r2SCAN meta-GGA gives Pt2Pd3Ni2 (C2/m) an electric field gradient asymmetry η at the nickel nucleus of 0.03, an EFG Vzz (Pt) of 3.00 ×10²¹ V/m² and an electric field gradient asymmetry η at the platinum nucleus of 0.02.
r2SCAN meta-GGA gives the GaN–a-Sr0.9Tb0.1O1.05 interface (remark: a learned potential made the glass) a mass density of the insulator of 4.718 g/cc and an electronic dielectric constant of the gate insulator of 3.420.
r2SCAN meta-GGA predicts that Au2CuMg8 (C2/m) has an EFG Vzz (Au) of -8.06 ×10²¹ V/m² and an electric field gradient asymmetry η at the gold nucleus of 0.86.
r2SCAN meta-GGA predicts that IrRuMn2Ti2Si2 (P-4m2) has an electric field gradient asymmetry η at the iridium nucleus of 0.00, an absolute value of the nuclear quadrupole coupling constant of iridium of 5.46 MHz and a highest nuclear quadrupole resonance frequency of iridium of 2.73 MHz.
r2SCAN+SOC gives Fe2ZrGeC (Cmcm) an orbital moment μL of Fe for b-axis magnetisation of 0.059 Bohr magnetons and a Fe orbital magnetic moment (spin quantization axis along a) of 0.042 Bohr magnetons.
r2SCAN meta-GGA predicts that Ag on H-terminated diamond(001) has an interfacial energy per unit area (γ_int) of 1.04 J/m^2.
r2SCAN meta-GGA gives NbTiZr (I212121) a plasma frequency ωp of 2.18 eV, a Fermi velocity vF (rms) of 1.49 ×10⁵ m/s, a ρ0λ product of 16.8 ×10⁻¹⁶ Ω m², a minimum plasma frequency of 1.89 eV, a plasma frequency along the direction where it is highest of 2.31 eV and a ρλ product along the best axis of 14.5 ×10⁻¹⁶ Ω m².
r2SCAN+SOC gives Ir4Cr3V (I4/mmm) a local orbital moment on Ir for spin quantisation along the c axis of 0.007 Bohr magnetons and an Ir orbital magnetic moment (spin quantization axis along a) of 0.020 Bohr magnetons.
r2SCAN+rVV10 with HSE06 band edges gives the Bi2Te2S/PdS2 vdW heterojunction a conduction band discontinuity ΔEc (positive if higher in the top layer) of -1.073 eV.
r2SCAN+rVV10 predicts that C2H8AuClN4S2 (C2/c) has an EFG Vzz (Au) of -57.1 ×10²¹ V/m², an electric field gradient asymmetry η at the gold nucleus of 0.52, an absolute value of the nuclear quadrupole coupling constant of gold of 755 MHz, a highest nuclear quadrupole resonance frequency of gold of 394 MHz, an EFG Vzz (C) of 3.15 ×10²¹ V/m² and an electric field gradient asymmetry η at the carbon nucleus of 0.09.
r2SCAN with HSE06 band edges predicts that N_O in PrLiO2 (P21/c) (Wyckoff position 4e (0.41, 0.24, 0.98), at the chemical potential limit most favorable to the defect) has a defect formation energy with EF halfway between the VBM and CBM of 1.42 eV.
r2SCAN with HSE06 band edges predicts that O_i in BiLuO3 (C2/c) (growth conditions most conducive to defect formation) has a defect formation energy with EF halfway between the VBM and CBM of 1.08 eV.